Relaxed structures from a DFT study of the gas-phase abstraction Ti(CH3CH(CH3)O)4 + H → Ti(CH3CH(CH3)O)3(CH3C(CH3)O) + H2

They can include metastable forms and fragments. Learned potentials proposed many of the starting structures.

The reactants' complex (12 C, 29 H, 4 O and 1 Ti atoms, doublet), relaxed in ωB97X-D3(BJ):
46
pbc="F F F"
Ti -0.376 0.247 0.541
C 1.537 -0.932 3.326
H 0.688 -0.61 3.948
H 1.202 -1.774 2.701
H 2.344 -1.282 3.99
C 2.018 0.22 2.45
H 2.327 1.058 3.102
C 3.197 -0.169 1.564
H 4.057 -0.493 2.172
H 3.512 0.685 0.945
H 2.913 -0.998 0.895
O 0.956 0.7 1.65
C -1.407 -2.62 -1.402
H -2.467 -2.454 -1.157
H -1.327 -3.552 -1.984
H -1.058 -1.783 -2.028
C -0.573 -2.703 -0.129
H -0.957 -3.529 0.498
C 0.904 -2.952 -0.42
H 1.041 -3.891 -0.98
H 1.477 -3.023 0.516
H 1.315 -2.125 -1.022
O -0.724 -1.514 0.628
C 2.112 0.549 -2.414
H 1.773 -0.365 -2.925
H 2.707 0.256 -1.534
H 2.761 1.112 -3.103
C 0.918 1.392 -1.98
H 0.329 1.664 -2.876
C 1.332 2.668 -1.255
H 1.908 2.422 -0.349
H 0.444 3.242 -0.949
H 1.951 3.306 -1.906
O 0.07 0.614 -1.155
C -3.633 0.42 -0.409
H -2.969 0.117 -1.236
H -3.76 -0.441 0.265
H -4.615 0.682 -0.835
C -3.031 1.602 0.344
H -3.732 1.908 1.143
C -2.772 2.796 -0.569
H -2.079 2.508 -1.377
H -3.709 3.156 -1.024
H -2.32 3.623 0.001
O -1.827 1.221 0.986
H -2.459 -0.959 3.353
